First-principles data

At the DFT-r2SCAN level, the Σ57 (227)[1-10] symmetric tilt grain boundary in bcc Mo (remark: this method missed its lab check) shows a grain boundary energy of 2.21 J/m² and an area-normalised excess volume of 0.29 Å. According to r2SCAN+rVV10, an isolated slab of 8 cation layers cleaved from bulk α-Al2O3 (corundum, R-3c) along the (01-12) plane (1 adsorbed HCl per face per 24 Å² surface unit cell, indices based on a 4.8 × 4.8 × 13.0 Å unit cell) (remark: not checked against measurements; sensitive to the arrangement of H; the k-mesh can miss a band edge) has an ionization energy averaged over both surfaces of 8.44 eV, an E_vac − E_CBM averaged over both faces of 2.84 eV and a calculated band gap (counting any surface states) of 5.60 eV. According to DFT-r2SCAN, the (111) antiphase boundary in GaNi3 (Pm-3m) (R = 1/2[1-10], after in-plane sliding away from the ideal structure) (remark: rough) has an expansion normal to the fault plane of -0.01 Å. At the LAK on r2SCAN geometries level, an O atom (bonded to 1 In, 1 Ga and 2 Zn; 3.83 Å from the defect) at interstitial H (charge +1; as a hydroxyl; nearest metals Ga at 2.3 Å, Zn at 2.4 Å, Ga at 2.7 Å, Zn at 2.9 Å and Ga at 3.6 Å) in amorphous In-Ga-Zn-O (In:Ga:Zn = 1:1:2) (remark: such values missed their lab check; a learned potential made the glass; the sign means little, as η is near 1) shows a ¹⁷O quadrupole coupling C_Q (eQV_zz/h) of -1.66 MHz. At the DFT-HSE06 level, a vacant In site in zinc-blende InP (charge 0, spin 1/2, about Cs symmetry, nucleus: P with 3 P at 2.25 Å, part of the defect, 5.2 Å from the atom with the most spin) (remark: a lower, rearranged state exists; the state is in doubt; rough, as it's sensitive to the k-mesh; the isotropic part lacks core polarization) shows an isotropic hfcc a(³¹P) of 1.65 MHz and an anisotropic part of the ³¹P hyperfine tensor, (A∥ − a_iso)/2 of 0.50 MHz. According to PBEsol ΔSCF on r2SCAN+rVV10 geometries, a Si atom (in C6H19N3Si; bonded to 3 N, and to O of the surface) of reacted SiH(NMe2)3 (rearranged) on Ir(111) surface with a 1/4 ML (2×2) oxygen overlayer in fcc hollow sites (surface concentration Γ = 0.98 nm⁻²) (remark: not checked against measurements; other products may be lower; the hole is probably overscreened in this small cell) has a core-level Si 2p3/2 binding-energy shift (relative to Si bonded to H and 3 N in gaseous SiH(NMe2)3, after adding the adsorbate-free surface's work function) of 1.49 eV. At the r2SCAN-D4//PBE0-D3(BJ) level, the gas-phase reaction ZrF(OMe)3 → ZrF(OMe)2 + OMe (remark: not checked against measurements) shows a bond dissociation enthalpy at 298 K of 451.9 kJ/mol. According to DFT-r2SCAN, an O atom (bonded to 3 In and 1 Ga; 2.73 Å from the defect) at an O vacancy holding two H (charge 0; as two H on metals; the missing O was bonded to 2 In, 1 Ga and 1 Zn; nearest metals Ga at 2.0 Å, In at 2.4 Å, Zn at 2.4 Å, In at 2.5 Å and In at 3.2 Å) in amorphous In-Ga-Zn oxide (In:Ga:Zn = 4:1:1) (remark: such values missed their lab check; a learned potential made the glass) has a ¹⁷O quadrupole coupling C_Q (eQV_zz/h) of -1.84 MHz and an EFG tensor asymmetry of 0.44. At the DFT-r2SCAN level, LiNbO3 (R3c) (LiNbO3-type structure, in shear on (0001) along [1-100], other stresses relaxed) shows an initial shear modulus of 59 GPa. At the DFT-r2SCAN level, the inversion boundary (IDB* model) with (10-10) boundary plane in AlN (P6_3mc) (ε_⊥ = +3% (tension positive), energies as enthalpies at the resulting constant normal stress) (remark: not checked against measurements) shows a planar fault energy of 206 mJ/m². At the r2SCAN+rVV10 level, an inhibitor layer of pyrrole (bound by pyrrole + OH* → C4H4N* + H2O) on a-HfO2 (6.7 OH/nm²) (supercell area of 1.19 nm²) (remark: this method missed its lab check on layers' densities and losses; one patch of a glass that a learned potential made) shows a stepwise reaction energy per added molecule for a coverage increase from 0 to 0.8 molecules/nm² of 0.16 eV, a stepwise reaction energy per added molecule for a coverage increase from 0.8 to 1.7 molecules/nm² of 0.52 eV and a stepwise reaction energy per added molecule for a coverage increase from 1.7 to 2.5 molecules/nm² of 0.59 eV. At the scalar-relativistic ωB97M-V level, a pair of neutral Be and Te atoms in vacuum (lowest-lying state found, measured from the free-atom dissociation limit) (remark: not checked against measurements) shows an interaction energy at a separation of 0.9 Å of 67.85 eV, an interaction energy at a separation of 1 Å of 45.03 eV, an interaction energy at a separation of 1.1 Å of 30.27 eV, an interaction energy at a separation of 1.2 Å of 20.13 eV, an interaction energy at a separation of 1.3 Å of 12.88 eV and an interaction energy at a separation of 1.4 Å of 7.658 eV. At the RPBE on rescaled r2SCAN geometries level, an added hydrogen atom in amorphous Ni50Zr50 (energetically most favourable site in one cell, with zirconium neighbours 2.03, 2.05, 2.11 and 2.12 Å away, ZPVE omitted) (remark: the same calculation in r2SCAN missed its lab check on diffusion barriers; the glass itself settled at a site, which makes this unsure; a learned potential made the glass) shows an absorption energy per atom at the most stable site relative to H2 gas of -0.68 eV. According to DFT-PBEsol, aluminum-doped HfO2 in the polar Pca2_1 phase, Al on 12.5% of cation sites with compensating V_O on 3.12% of O sites (film orientation (111), biaxial strain -2%, alloy model: one Hf28Al4O62 SQS, domain state: single, tensor axes: 1 = long axis, 3 = P direction from the fluorite reference) (remark: not checked against measurements; a more distorted form of the stress-free polar phase is lower) has a piezoelectric tensor component e33 of -3.09 C/m², a piezoelectric tensor component e31 of -2.52 C/m², a piezoelectric tensor component e32 of -2.21 C/m², a piezoelectric tensor component e15 of -0.03 C/m² and a piezoelectric tensor component e24 of 0.66 C/m². At the scalar-relativistic Hartree-Fock level, a pair of neutral Ge and Xe atoms in vacuum (classical trajectories on the repulsive branch of the lowest potential curve found, at the stated c.m. energy) (remark: not checked against measurements) shows a momentum-transfer cross section at 100 eV of 5.16 Å², a momentum-transfer cross section at 300 eV of 3.12 Å², a momentum-transfer cross section at 1000 eV of 1.72 Å² and a momentum-transfer cross section at 3000 eV of 0.894 Å². According to scalar-relativistic CCSD(T), a pair of neutral Si and Hg atoms in vacuum (lowest-lying state found, measured from the free-atom dissociation limit) (remark: not checked against measurements) has an interaction energy at a separation of 0.5 Å of 1625.2 eV, an interaction energy at a separation of 0.6 Å of 909.0 eV, an interaction energy at a separation of 0.7 Å of 545.7 eV, an interaction energy at a separation of 0.8 Å of 342.3 eV, an interaction energy at a separation of 0.9 Å of 215.2 eV and an interaction energy at a separation of 1 Å of 135.1 eV. At the r2SCAN+rVV10 level, rutile TiO2 with 2 B for Ti and 1 O vacancy in 16 formula units (lowest arrangement found, stress-free, space group P1, the ideal rutile cell's axes a ≤ b) (remark: this method missed its lab check; the cell is polar, so this may be a frozen ferroelectric's response; undoped rutile TiO2 comes out much too soft) shows a soft phonon frequency for polarization along a of 86 cm⁻¹, a frequency of the soft mode polarized along b of 86 cm⁻¹, a soft phonon frequency for polarization along c of 137 cm⁻¹, a soft-mode fraction of the ionic dielectric constant along a of 0.13, a Δε_soft/ε_ion along b of 0.22 and a soft-mode share of the c-axis lattice permittivity of 0.27. According to PBE0-D3(BJ) on r2SCAN+rVV10 geometries, the reaction Si-O + H2O → Si-OH + H-O of one molecule with one Si-O bond in Y2Si2O7 in the amorphous state (at one 1.57 Å bond chosen for a low-energy saddle point, where the Si under attack has 4 O neighbours and the leaving O has 1 Si and 1 Y, its other bond lying at 139° to this one) (remark: a learned potential made the glass; the attacked bond doesn't fully break) has a calculated Γ–Γ gap of the periodic cell in the product configuration of 6.69 eV. According to ωB97M-V/SMD//B3LYP-D4, Si–O scission in Si(OH)2F-OH by HF(aq) (3 additional explicit water molecules, 1 M etchant, associative mechanism) (remark: this method missed its lab check; in ωB97M-V/SMD it lies below a neighboring minimum, so is no barrier from that side) has a G(TS2) − G(separated reactants) for H transfer at 25 °C of 19.3 kJ/mol. According to ωB97M(2)//PBE0-D3(BJ), the gas-phase reaction WO2HF → WO2 + HF (remark: not checked against measurements; the saddle lies below the separated products; the program warned about an electronic state) has a ΔH‡ (298 K), one step of 323.0 kJ/mol. At the DFT-PBEsol level, sphalerite-type ZnO with Mg occupying 25% of the cation sublattice (fully relaxed, single Zn36Mg12O48 SQS) (remark: not checked against measurements) shows an energy above the wurtzite phase of 21.2 meV per formula unit. At the HISS level, interstitial N in beta-Si3N4 (P63/m) (net spin 1 μB at charge 0 and 0 μB at charge -1, in a metastable form at charge 0) shows a ΔQ (0/-1) of 2.28 amu^½ Å and a peak atomic displacement for the 0/-1 charge-state pair of 0.34 Å. At the DFT-r2SCAN level, an O atom (bonded to 1 Ga and 2 Zn; 3.77 Å from the defect) at interstitial H (charge +1; as a hydroxyl; nearest metals Zn at 2.2 Å, Zn at 2.6 Å, In at 2.6 Å, In at 2.7 Å and In at 2.8 Å) in amorphous In-Ga-Zn-O (In:Ga:Zn = 4:2:3) (remark: such values missed their lab check; a learned potential made the glass) shows a ¹⁷O quadrupole coupling C_Q (eQV_zz/h) of 3.49 MHz and an EFG tensor asymmetry of 0.82. According to PBEsol ΔSCF on r2SCAN geometries, a vacant Al site in zinc-blende AlAs (charge -3, atom: As with 3 Al at 2.40 to 2.41 Å, 2.2 Å from the defect) (remark: such values missed their lab check) has an As 3d core-electron binding energy shift (ΔCEBE) relative to the pristine lattice of -1.61 eV.